Formula & Theory & Length of the Ge-F bond to the dissociating ligand before dissociation [Å] & Total Wiberg-Mayer bond index to the leaving ligand & Relaxed force constant of the dissociating bond [N/m] & net Bader charge on the leaving group in the reactant [e] & ΔE$_{elec}$ for dissociation into unrelaxed fragments [kJ/mol] \\
\hline
gas-phase reaction GeF2Cl2 → GeFCl2 + F & PBE0-D3(BJ) & 1.700 & 0.68 & 498 & -0.69 & 500 \\
gas-phase reaction GeF3(OH) → GeF2(OH) + F & PBE0-D3(BJ) & 1.698 & 0.69 & 490 & -0.70 & 519 \\